| Formula | Space group | Case | Functional | Remark | Ionization potential (IP) [eV] |
|---|---|---|---|---|---|
| (010) Mg<sub>5</sub>SSe<sub>4</sub> surface | Immm | thickness t = 8.1 Å | HSE06 | - | 5.75 |
| Pb2SSe | Pmn21 | (100) surface, 6.4 Å film | PBEsol | - | 4.51 |
| Pd<sub>2</sub>GeO<sub>6</sub> | C2/m | freestanding sheet, 3L | r2SCAN+D3(BJ) | - | 8.20 |
| LiIO3 | P63 | (10-10) surface, 14.0 Å film | vdW-DF-C09 | - | 6.36 |
| GaIn<sub>5</sub>TeSe<sub>5</sub> | Cm | freestanding sheet, 1 ML | HISS | doubtful | 6.47 |
| BaAl2Te4 | P4/nbm | (101) surface, 13.1 Å film | N12 | - | 5.01 |
| (11-20) CdK<sub>2</sub>Rb<sub>2</sub>P<sub>2</sub> surface | R-3m | thickness t = 5.8 Å | SG4 | - | 1.84 |
| GaAl4AsSb4 | Imm2 | (100) surface, 8.6 Å film | vdW-DF3-opt1 | - | 5.07 |
| (11-20) FeSrO<sub>6</sub>I surface | P312 | thickness t = 5.2 Å | r2SCAN+rVV10 | not the ground state | 6.30 |
| (10-10) InGeBr<sub>3</sub> surface | R-3 | thickness t = 8.4 Å | HSE06 | - | 5.92 |
| (010) HgCdBeTe<sub>3</sub> surface | Cm | thickness t = 8.7 Å | HSE06 | - | 5.62 |
| (010) BeRbCl<sub>3</sub> surface | Cmc2<sub>1</sub> | thickness t = 6.9 Å | HSE06 | - | 7.59 |
| (010) Sr<sub>3</sub>As<sub>2</sub> surface | Immm | thickness t = 6.0 Å | r²SCAN | - | 2.99 |
| CoTeI | C2/m | freestanding sheet, 2L | TM | - | 4.87 |
| (010) GaInTe<sub>3</sub> surface | Cc | thickness t = 12.8 Å | HSE12s | - | 5.78 |
| Bi2Se3 | R-3c | (0001) surface, 13.0 Å film | MS-PBEl | - | 4.76 |
| PuBr3 | Cmcm | sheet, 1 layer | LDA+U | - | 7.06 |
| Sb2SeTe2 | C2/m | sheet, 1 layer | HSE06+D3 | - | 5.33 |
| Pt<sub>3</sub>SeS<sub>5</sub> | Cm | freestanding sheet, 1 ML | mTASK | doubtful | 6.20 |
| cotunnite-type MnF2 | Pnma | (001) surface, 6.9 Å film | r²SCAN | not the ground state | 6.03 |
| (100) GaCsH<sub>4</sub> surface | Pnma | thickness t = 14.8 Å | r²SCAN | - | 6.27 |
| (101) Ge surface | P4<sub>2</sub>/mnm | hydrogen-terminated film, 9.7 Å thick | TASK | - | 5.22 |
| YAuO | P4/nmm | (100) surface, 9.5 Å film | r2SCAN+rVV10 | - | 3.89 |
| (010) Al<sub>2</sub>Ga<sub>3</sub>As<sub>3</sub>Sb<sub>2</sub> surface | Cm | thickness t = 8.3 Å | HISS+SOC | - | 5.51 |